Calculated properties

With RPBE, we obtain for the (10$\bar{1}$1) facet of Pd$_3$S$_8$ (R$\bar{3}$) an adsorption energy of O by RPBE of 1.38 eV. With RPBE, we obtain for the (211) facet of Ti$_6$InBi (Pm$\bar{3}$) an adsorption energy of O by RPBE of -3.32 eV, an adsorption energy of CO by RPBE of -2.95 eV and an adsorption energy of O less that of CO by RPBE of -0.37 eV. Calculations on the (10$\bar{1}$1) facet of CaAl$_2$Si$_2$ (P$\bar{3}$m1) with RPBE yield an adsorption energy of O by RPBE of -0.874 eV. With RPBE, we obtain for Hf$_4$ZrN$_5$ (I4/m) an adsorption energy of O by RPBE of -1.247 eV.